DFT results

[r²SCAN] Al1 Ga8 Zn5 (space group No. 82): real part of the dielectric constant at a wavelength of 633 nm = -40, imaginary part of the relative permittivity at 633 nm = 43
[r²SCAN] Hg2 Mg1 Y1 (space group No. 225): real part of the dielectric constant at a wavelength of 633 nm = -11, imaginary part of the relative permittivity at 633 nm = 22
[r²SCAN] Al1 In1 Mg14 (space group No. 123): real part of the dielectric constant at a wavelength of 633 nm = -32, imaginary part of the relative permittivity at 633 nm = 12
[r²SCAN] C1 Hf1 Ti1 Zn1 (space group No. 160): real part of the dielectric constant at a wavelength of 633 nm = -0.37, imaginary part of the relative permittivity at 633 nm = 14
[r²SCAN] Pd8Ge2Si (space group C2/m): real part of the dielectric constant at a wavelength of 633 nm = -3.2, imaginary part of the relative permittivity at 633 nm = 21
[r²SCAN] La3CuO (space group Pnma): real part of the dielectric constant at a wavelength of 633 nm = -11, imaginary part of the relative permittivity at 633 nm = 17
[r²SCAN] Al1 Cu4 Y2 Zn3 (space group No. 115): real part of the dielectric constant at a wavelength of 633 nm = -13, imaginary part of the relative permittivity at 633 nm = 7.7
[r²SCAN] Ti2FeCoPt2Al2 (space group P-4m2): real part of the dielectric constant at a wavelength of 633 nm = 11, imaginary part of the relative permittivity at 633 nm = 18
[r²SCAN] Al2 La1 Pd4 Y1 (space group No. 187): real part of the dielectric constant at a wavelength of 633 nm = -5.8, imaginary part of the relative permittivity at 633 nm = 7.4
[r²SCAN] Ga1 La3 Ni8 (space group No. 160): real part of the dielectric constant at a wavelength of 633 nm = 3.4, imaginary part of the relative permittivity at 633 nm = 26
[r²SCAN] C1 Si3 Tm5 (space group No. 193): real part of the dielectric constant at a wavelength of 633 nm = 6.5, imaginary part of the relative permittivity at 633 nm = 13
[r²SCAN+rVV10] Sb1 U1 (space group No. 221): real part of the dielectric constant at a wavelength of 633 nm = 6.2, imaginary part of the relative permittivity at 633 nm = 21
[r²SCAN] Nb6CP2 (space group P21/c): real part of the dielectric constant at a wavelength of 633 nm = 1.8, imaginary part of the relative permittivity at 633 nm = 25
[r²SCAN] Au4 Ca1 Mg2 Zn1 (space group No. 166): real part of the dielectric constant at a wavelength of 633 nm = -12, imaginary part of the relative permittivity at 633 nm = 17
[r²SCAN] Ag2 Au1 Zn8 (space group No. 12): real part of the dielectric constant at a wavelength of 633 nm = -19, imaginary part of the relative permittivity at 633 nm = 27
[r²SCAN] PrPt2 (space group Fd-3m): real part of the dielectric constant at a wavelength of 633 nm = -0.55, imaginary part of the relative permittivity at 633 nm = 31
[r²SCAN+rVV10] Ca1 Ga1 La2 N1 (space group No. 123): real part of the dielectric constant at a wavelength of 633 nm = 5.7, imaginary part of the relative permittivity at 633 nm = 18
[r²SCAN] Pd12Bi3Te (space group P4/mmm): real part of the dielectric constant at a wavelength of 633 nm = -6.3, imaginary part of the relative permittivity at 633 nm = 36
[r²SCAN] Ta2VRh9 (space group P4/mmm): real part of the dielectric constant at a wavelength of 633 nm = 3.9, imaginary part of the relative permittivity at 633 nm = 46
[r²SCAN] Al1 Ca2 Li1 (space group No. 225): real part of the dielectric constant at a wavelength of 633 nm = 0.48, imaginary part of the relative permittivity at 633 nm = 9.0
[r²SCAN] Ba2Pd4In5 (space group Fmmm): real part of the dielectric constant at a wavelength of 633 nm = -9.6, imaginary part of the relative permittivity at 633 nm = 9.4
[r²SCAN] B2 Ru5 Si1 Y2 (space group No. 127): real part of the dielectric constant at a wavelength of 633 nm = 3.0, imaginary part of the relative permittivity at 633 nm = 13
[r²SCAN] Cu2 Sc1 Zr1 (space group No. 123): real part of the dielectric constant at a wavelength of 633 nm = -3.1, imaginary part of the relative permittivity at 633 nm = 11
[r²SCAN+rVV10] Ba3 Bi2 In4 (space group No. 12): real part of the dielectric constant at a wavelength of 633 nm = 8.3, imaginary part of the relative permittivity at 633 nm = 21
[r²SCAN] Ag1 B1 Ti1 (space group No. 160): real part of the dielectric constant at a wavelength of 633 nm = -8.1, imaginary part of the relative permittivity at 633 nm = 14
[r²SCAN] Au8Al2Ge (space group C2/m): real part of the dielectric constant at a wavelength of 633 nm = -21, imaginary part of the relative permittivity at 633 nm = 21
[r²SCAN+rVV10] ScBi (space group P63/mmc): real part of the dielectric constant at a wavelength of 633 nm = 10, imaginary part of the relative permittivity at 633 nm = 16
[r²SCAN] Ga2 Ge1 In1 (space group No. 166): real part of the dielectric constant at a wavelength of 633 nm = -30, imaginary part of the relative permittivity at 633 nm = 32
[r²SCAN] Co3 Mn2 Zn1 (space group No. 65): real part of the dielectric constant at a wavelength of 633 nm = 3.5, imaginary part of the relative permittivity at 633 nm = 17
[r²SCAN+rVV10] Ag1 Nb1 S4 Ta1 (space group No. 156): real part of the dielectric constant at a wavelength of 633 nm = 11, imaginary part of the relative permittivity at 633 nm = 4.2
[r²SCAN] C1 Nb1 P1 V1 (space group No. 187): real part of the dielectric constant at a wavelength of 633 nm = 0.43, imaginary part of the relative permittivity at 633 nm = 21
[r²SCAN] Al1 Ba1 Ir1 Zn2 (space group No. 123): real part of the dielectric constant at a wavelength of 633 nm = 14, imaginary part of the relative permittivity at 633 nm = 7.5